Simulation summary

[r²SCAN] Mn6IrPd (P-6m2): density of states within about 0.2 eV of the Fermi level = 0.751 states/eV per atom